Calculated properties

crystal; space group; theory; volume [Å³/atom]
orthorhombic BaAl2O6Te; P2_12_12_1; r2SCAN; 16
tetragonal Y2CoNi intermetallic; I4_1md; r2SCAN; 21
Ba2CuSe3; P4/nmm; r2SCAN; 27
orthorhombic nickel hafnium oxide (NiHf2O5); Cmcm; r2SCAN+U; 11
monoclinic nickel iron oxide (Ni7Fe10O24); C2/m; r2SCAN; 10
BiPtO4; C2/c; r2SCAN+rVV10; 12
MgPt3O4; Cmmm; r2SCAN; 13
rhombohedral scandium boride (Sc3B); R-3m; r2SCAN; 19
Cu3HfO5; P21; r2SCAN; 11
monoclinic strontium ruthenium oxide (Sr3RuO5); C2/c; r2SCAN; 15
Mg2MnSnO6; Ibca; r2SCAN+U+rVV10; 11
monoclinic VZrSbO7; Cc; r2SCAN+rVV10; 13